DFT results

HSE06 run on O interstitial in low-density amorphous InGaZnO4 (5.53 g/cm³), peroxide configuration when the defect charge is 0, one O coordinated by Zn (1.96 Å) and In (2.13 Å), the other by three In (2.18, 2.24, 2.33 Å) (remark: a learned potential made the glass; not checked against measurements, and a related check on crystals missed; a single hole may be bound too weakly; one site in one model; includes a lasting rearrangement of the glass) finished: effective correlation energy U_eff = -1.48 eV
PBEsol on r2SCAN+rVV10 geometries run on a free-standing (100) film of 12 cation layers cut from antipolar orthorhombic (Pbca) HfO2, indexed on a 10.0 × 5.2 × 5.0 Å cell, bare (remark: not checked against measurements) finished: γ_surf (mean of both faces) = 1.95 J/m², energy above the bulk monoclinic (P21/c) polymorph = 308.6 meV per cation, bulk energy difference ΔE, parent phase minus monoclinic (P21/c) phase = 42.3 meV per cation, absolute vacuum-level difference between the two surfaces = 0.00 eV
LC-ωPBE-D3(BJ)/SMD//B3LYP-D4 run on the aqueous cleavage of the Si-O bond of Si(OH)2F-OSiH3 (a cluster model of SiO2) by water (helped by H2SO4), 3 further explicit waters, etchant at 1 mol/L, its parts already together, an alternative to the lowest path found, associative path (remark: this method missed its lab check) finished: overall free-energy barrier ΔG‡ (25 °C, largest climb from the reactants or any earlier minimum) = 68.7 kJ mol⁻¹
rev-vdW-DF2//r2SCAN+rVV10 run on amorphous SiO2 with a surface OH concentration of 4.1 per nm², reaction O-H* + O-Ru(C5H5)* → (O)2Ru* + CpH (later ligand exchange; following O-H* + RuCp2 → O-Ru(C5H5)* + CpH; the grafted Ru is bonded to one O and one OH of the surface), 1.45 nm² simulation cell (remark: not checked against measurements; one patch of a glass that a learned potential made) finished: reaction energy to separated products at the most favourable site found = 3.78 eV
RPBE ΔSCF on r2SCAN+rVV10 geometries run on Ir(111) with one fcc-bound O atom per four top-layer Ir atoms (2×2 periodicity), C atom (in CF; bonded to F, and to O and Ir of the surface) of reacted CF2 (split into CF (on Ir and O) and F (on Ir)), adsorbed at an areal density of 0.98/nm² (remark: its lab check passed, but had no case like this; other products may be lower) finished: Fermi-referenced C 1s XPS binding energy calibrated to a single measured peak = 287.06 eV
PBE0-D3(BJ)//ωB97X-D3(BJ) run on electron-impact ion-pair formation from gas-phase Ti(SiCl3)Cl3 giving Ti(SiCl3)Cl2⁺ and Cl⁻ (remark: not checked against measurements; a ground state's spin is unsure) finished: 0 K thermochemical limit for the reaction = 8.10 eV
vdW-DF2 run on Hf(OiPr)4 adsorbed on TiN(111), with a full layer of O in the places of the next N, and H on one O in three, adsorbed without dissociation, 0.62/nm² (remark: not checked against measurements; an idealized termination; counts from the monomer, though the vapour can be largely dimers) finished: ΔE_ads (negative means binding) = -2.08 eV
LC-ωPBE-D3(BJ)/SMD//B3LYP-D4 run on aqueous cleavage of the Si-H bond of Si(OSiH3)3-H (a cluster model of silicon's native oxide) by F⁻, microsolvated by 3 extra waters, 1 mol/L etchant, associative route (remark: this method missed its lab check; in ωB97M-V/SMD it lies below a neighboring minimum, so is no barrier from that side) finished: Gibbs free energy change at 25 °C from the separated reactants to transition state 1 (Si-F bond-forming step) = 48.5 kJ mol⁻¹
r2SCAN+rVV10 run on porous organosilicate glass (SiCOH) with two methyl groups to three Si (modelled as Si27C18O45H54), one HCl molecule, at one cell's bottleneck, centred 3.06 Å from the nearest atom of the undisturbed glass, closest contact H to H 2.10 Å (remark: not checked against measurements; the glass is a bond-switching model; a lower path may be missing; the top is approximate, as no saddle converged) finished: percolation barrier for permeation through the glass, measured from the free gas = -0.22 eV, diffusion energy barrier ΔE_diff (top of the easiest pathway through the glass, with the lowest-energy site as zero) = 0.24 eV, ZPE correction to the permeation barrier = 0.02 eV
B2GP-PLYP-D3(BJ)//ωB97X-D3(BJ) run on gas-phase reaction e + SiClBr3 → SiBr3 + Cl⁺ + 2e (remark: not checked against measurements) finished: 0 K thermochemical limit for the reaction = 17.30 eV
r2SCAN+rVV10 run on Sr-doped polar orthorhombic HfO2 (Pca2₁) with Sr on 3.12% of cation sites and charge-compensating vacancies on 1.56% of O sites, on a (001) polar-phase template at +3% epitaxial strain, in its own energetically favored orientation, one Hf31SrO63 quasirandom configuration (remark: not checked against measurements) finished: smallest pseudocubic lattice constant = 4.941 angstrom, second-longest pseudocubic lattice parameter = 5.173 angstrom, pseudocubic long-axis length = 5.401 angstrom
r2SCAN ΔSCF on r2SCAN+rVV10 geometries run on pristine CoSi2(111) terminated by a complete Si–Co–Si triple layer, F atom (in F5W; bonded to W; one of 3 alike) of reacted WF6 (split into F5W (on Co and Si) and F (on Si)), adsorbed at an areal density of 0.91/nm² (remark: its lab check passed, but had no case like this; other products may be lower) finished: Fermi-referenced F 1s XPS binding energy calibrated to a single measured peak = 684.88 eV